Computed values

Compound  Symmetry  Method  Result
RbMoO3F  Cm, No. 8  r²SCAN  formation energy per atom -2.43 eV per atom
Ba3Nb2O7  I4/mmm, No. 139  PBEsol  calculated E_g 0.00 eV
Bi2CdS4  C2/m, No. 12  r²SCAN  magnetization M 0.00 μ_B/atom
BaCd2Sb2  P-3m1  r2SCAN+rVV10  mean atomic volume 32.1 Å3/atom
Na3ScF6  Fm-3m  r2SCAN+rVV10  lowest zone-centre optical mode frequency -142 cm-1; highest phonon frequency at Γ with the non-analytical term correction 633 cm-1
Ba2Mo3Sb3  P-6m2, No. 187  r2SCAN+rVV10  mean atomic volume 27.8 Å3/atom
ScAuSi  P-6m2  r2SCAN+rVV10  width of the energy window where the principal components of Re ε differ in sign 0.00 eV; C*_ab 1; L* value 76; CIE a* 1; CIE b* -1; minimum plasma frequency over polarization directions 1.21 eV
PbGeTeO6  P312, No. 149  r2SCAN+rVV10  density ρ 6.85 g/cm³; energy relative to competing phases -16 meV atom⁻¹; E_coh 4.47 eV per atom